Computed values

When SnPbGe2 in No. 156 is calculated with PET-OMat-S (machine-learned potential), the B0 is 41 GPa.
We ran PET-MAD-S 1.6 (machine-learned potential) on CdZnTe2 in R3m and found that its B0 is 42 GPa.
When silicon (Si) (under 8 GPa) is calculated with Tersoff (force field), the B0 is 131 GPa. Measurements on Si (Fd-3m) at ambient pressure find a bulk modulus of 97.9 GPa (298 K, adiabatic, Voigt-Reuss-Hill average).
We ran optB88-vdW on B2 RuTi in No. 221 and found that its B0 is 220 GPa.
We ran PET-OMat-S (machine-learned potential) on VLi2O3 in No. 9 and found that its B0 is 105 GPa.
When Pb2TiZrO6 in P4/mmm is calculated with SevenNet-l3i5 (machine-learned potential), the B0 is 163 GPa. As measured, PbZr0.5Ti0.5O3 (alloy) has a bulk modulus of 76 GPa (ceramic, sample possibly porous).
When luzonite AlGa3As4 in P-43m is calculated with RPBE, the B0 is 58 GPa.
We ran PBEsol on AgLi2Ge in No. 225 and found that its B0 is 53 GPa.
We ran PBE on double perovskite InAgCs2F6 and found that its B0 is 40 GPa.
We ran MACE-MPA-0 (machine-learned potential) on SnO2 in P3221 (on the lattice of TiO2) and found that its B0 is 6 GPa. Experiment gives unstrained SnO2 (rutile, P42/mnm) a bulk modulus of 218 GPa (K' fixed at 7).
We ran LDA on titanium orthosilicate (TiSiO4) in No. 65 and found that its B0 is 277 GPa.
We ran MACE-MPA-0 (machine-learned potential) on NiAl5 in R-3c and found that its B0 is 96 GPa.